DFT results

CaTeO3 (P21/m, no. 11) | DFT-r2SCAN | average electron effective mass: 1.00 m0
Sr2CaTi2O7 (I4mm) | PBE+U | average electron effective mass: 0.69 m0
fluorite-type SrF2, (110) biaxial strain, ε = +1.6% | DFT-PBE | average electron effective mass: 0.52 m0
ScInO3 (R3c, no. 161) | DFT-PBE | average electron effective mass: 0.40 m0
CSi3O8 (Cmmm, no. 65) | DFT-r2SCAN | average electron effective mass: 0.55 m0
Mn2HfTiO6 (R3, no. 146) | DFT (LDA) | average electron effective mass: 2.15 m0
Ca2PbBr6 (P-3m1, no. 164) | DFT-PBE | average electron effective mass: 0.73 m0
MgB2F8 (P-3m1, no. 164) | r2SCAN+D3(BJ) | average electron effective mass: 0.65 m0
Ge2HfSnO6 (P4/mmm) | DFT-PBE | average electron effective mass: 0.30 m0
In4TeSeS2, ultrathin sheet | DFT-r2SCAN | average electron effective mass: 0.22 m0
calcite-type GaBO3 (R-3c, no. 167) | BLYP | average electron effective mass: 0.55 m0
Ge2Sc2Te5 (P-3m1, no. 164) | DFT (LDA) | average electron effective mass: 0.44 m0
Ga3PAs2 (P3m1, no. 156) | DFT-PBE | average electron effective mass: 0.03 m0
spinel CdAl2S4 | DFT-PBEsol | average electron effective mass: 0.34 m0
PbZrO3 (Amm2, no. 38), (001) biaxial strain, ε = +0.8% | LAK | average electron effective mass: 0.37 m0
YScAlInN4 (Cm, no. 8), uniaxial strain ∥ [001]: +2.4% | DFT-r2SCAN | average electron effective mass: 0.46 m0
ScBN2 (Cm, no. 8), (001) biaxial strain, ε = +2% | DFT-PBE | average electron effective mass: 0.91 m0
CaScNH2 (P-6m2) | PBE+D3(BJ) (remark: doubtful) | average electron effective mass: 2.39 m0
NaLiCrO4 (Cmcm) | optB88-vdW | average electron effective mass: 5.14 m0
Ba3Ti2ZrO9 (Cmmm, no. 65), (001) biaxial strain, ε = -1.6% | DFT-r2SCAN | average electron effective mass: 0.68 m0
Cd4PTe2Br (Pmm2, no. 25), uniaxial strain ∥ [100]: +0.8% | DFT-PBE (remark: doubtful: the gap is so narrow that the bands may be inverted) | average electron effective mass: 0.07 m0
ScNbO4 (P21) | DFT-PBE (remark: doubtful) | average electron effective mass: 2.53 m0
SnZnO2 (P4mm, no. 99) | optB88-vdW+U | average electron effective mass: 0.51 m0
Sc2InAlO6 (R3, no. 146), (0001) biaxial strain, ε = +1% | DFT (LDA) | average electron effective mass: 0.45 m0